Task: estimate the r²SCAN result for Mg2AuInS4 in Pmn21.
Answer: crystallographic density Dx 4.33 g/cm³, formation energy ΔEcp relative to the most competing phases 86 meV/atom and cohesive energy per atom 3.64 eV per atom

Task: estimate the r²SCAN result for YNiSi in P63/mmc.
Answer: crystallographic density Dx 5.36 g/cm³, cohesive energy per atom 5.30 eV per atom and Fermi-level density of states 0.861 per eV per atom

Q: What does r²SCAN+rVV10 give for CsRh48Te8 in P2/m?
A: The crystallographic density Dx is 9.60 g/cm³, the formation energy ΔEcp relative to the most competing phases is 61 meV/atom, the cohesive energy per atom is 5.35 eV per atom and the Fermi-level density of states is 1.17 per eV per atom.

Task: estimate the r²SCAN result for Sr3SnSeS3 in Pmn21.
Answer: crystallographic density Dx 4.17 g/cm³, formation energy ΔEcp relative to the most competing phases 23 meV/atom and cohesive energy per atom 4.44 eV per atom

Task: estimate the r²SCAN result for Ba5SrMg2Si4O16 in P2.
Answer: crystallographic density Dx 5.07 g/cm³, formation energy ΔEcp relative to the most competing phases 7 meV/atom and cohesive energy per atom 6.05 eV per atom

Q: What does r²SCAN+rVV10 give for CsNa3In4Te8 in P4/mcc?
A: The crystallographic density Dx is 5.33 g/cm³, the formation energy ΔEcp relative to the most competing phases is 8 meV/atom and the cohesive energy per atom is 2.94 eV per atom.

Task: estimate the r²SCAN result for PbZrO4 in I41/a.
Answer: crystallographic density Dx 8.24 g/cm³, formation energy ΔEcp relative to the most competing phases 47 meV/atom and cohesive energy per atom 5.62 eV per atom

Task: estimate the r²SCAN result for Na4YSb3Te8 in P4332.
Answer: crystallographic density Dx 5.15 g/cm³, formation energy ΔEcp relative to the most competing phases 8 meV/atom and cohesive energy per atom 2.93 eV per atom

Task: estimate the B3LYP result for LiY7Cu16O32 in P2.
Answer: crystallographic density Dx 5.74 g/cm³ and formation energy ΔEcp relative to the most competing phases 36 meV/atom

Q: What does r²SCAN give for Co5As in P4/mmm?
A: The crystallographic density Dx is 7.90 g/cm³, the formation energy ΔEcp relative to the most competing phases is 145 meV/atom, the cohesive energy per atom is 4.34 eV per atom and the Fermi-level density of states is 0.83 per eV per atom.

Q: What does r²SCAN+U give for Y3Bi5O12 in P212121?
A: The crystallographic density Dx is 7.67 g/cm³.

Q: What does r²SCAN give for CoPd in P-3m1?
A: The crystallographic density Dx is 10.49 g/cm³, the formation energy ΔEcp relative to the most competing phases is 52 meV/atom, the cohesive energy per atom is 4.38 eV per atom and the Fermi-level density of states is 0.73 per eV per atom.